First-principles data

tetragonal Ga2SiSe (I-42d), at 300 kelvin
functional: DFT-r2SCAN
median free path (heat carriers): 110 nm
median speed (heat carriers): 2.5 km/s
median lifetime (heat carriers): 41 ps

Sc2SbSe (Pmmn)
functional: PBEsol + spin-orbit coupling
highest phonon energy: 34 meV

orthorhombic CaCuO2 (Cmcm)
functional: r2SCAN and HSE06
highest polar longitudinal frequency: 697 cm-1

RbIO2F2 (Pca21)
functional: DFT-r2SCAN
largest Pockels coefficient: 5.50 pm/V
largest n3r: 23.0 pm/V
largest n3r over the permittivity along the field: 4.40 pm/V

orthorhombic BaLaAgSeS2 (Cmcm)
functional: r2SCAN and r2SCAN+rVV10
static dielectric constant: 14.9

orthorhombic Ca2HfO4 (Pbam)
functional: DFT-r2SCAN
mean static permittivity: 16.4
mean polar phonon: 70 meV
mean phonon: 41 meV

half-Heusler ZrPdSn
functional: DFT-r2SCAN
strongest infrared line: 195 cm-1
strongest infrared line's intensity: 572 km/mol
total infrared intensity: 583 km/mol
highest polar longitudinal frequency: 215 cm-1

trigonal SrZn2As2 (P-3m1)
functional: DFT-r2SCAN
band gap's slope at 300 K: -0.20 meV/K
band gap's zero point shift: -52 meV
band gap's shift at 300 K: -95 meV
band gap's change from 0 to 300 K: -43 meV
mean electronic permittivity: 10.80

trigonal YFeTeO6 (P-31c)
functional: r2SCAN+U
remark: without LO-TO splitting
highest zone-center phonon frequency: 730 cm-1

orthorhombic EuAl2S4 (Cccm)
functional: DFT-r2SCAN
rms displacement at 298 K (S, a): 0.090 Å
rms displacement at 298 K (S, b): 0.105 Å
rms displacement at 298 K (S, c): 0.103 Å

tetragonal CaZnSbF (P4/nmm), electrons as charge carriers
functional: HSE06 + spin-orbit coupling
Seebeck coefficient at 600 K (doping 1e+18 per cm³): -455 μV/K
Seebeck coefficient at 600 K (doping 1e+19 per cm³): -260 μV/K
Seebeck coefficient at 600 K (doping 1e+20 per cm³): -86 μV/K

BaAgAuSiTe4 (C2)
functional: HSE06 + spin-orbit coupling
undoped conductivity over relaxation time (best conducting, 300 K): 0.00032 ×10¹⁸ per Ω m s
undoped conductivity over relaxation time (best conducting, 600 K): 0.061 ×10¹⁸ per Ω m s
undoped conductivity over relaxation time (best conducting, 900 K): 0.43 ×10¹⁸ per Ω m s
undoped conductivity over relaxation time (second, 300 K): 0.00027 ×10¹⁸ per Ω m s
undoped conductivity over relaxation time (second, 600 K): 0.051 ×10¹⁸ per Ω m s
undoped conductivity over relaxation time (second, 900 K): 0.36 ×10¹⁸ per Ω m s

CuInTeS (I212121), at 300 K
functional: r2SCAN+rVV10
cubic forces at classical thermal displacements percent of harmonic: 22
four phonon percent of heat carrying phonons scattering: 20
tunnelling percent of conductivity: 1

monoclinic BiAlS3 (P21/c), p-type conduction
functional: HSE06 + spin-orbit coupling
Seebeck coefficient at 900 K (doping 1e+18 per cm³): 768 μV/K
Seebeck coefficient at 900 K (doping 1e+19 per cm³): 569 μV/K
Seebeck coefficient at 900 K (doping 1e+20 per cm³): 372 μV/K
Seebeck coefficient at 900 K (doping 1e+21 per cm³): 184 μV/K

monoclinic RhSnTe (P21/c), at 300 kelvin
functional: DFT-r2SCAN
lattice thermal conductivity within one 100 nm grain (a): 5.6 W/(m K)
lattice thermal conductivity within one 100 nm grain (b): 7.0 W/(m K)
lattice thermal conductivity within one 100 nm grain (c): 6.1 W/(m K)

trigonal ordered ZnSe0.5S0.5 (P3m1)
functional: DFT-r2SCAN
remark: signs depend on the cell's orientation
piezoelectric strain coefficient (d15): 2.6 pC/N
piezoelectric strain coefficient (d22): -1.2 pC/N
piezoelectric strain coefficient (d31): 0.8 pC/N
piezoelectric strain coefficient (d33): -1.2 pC/N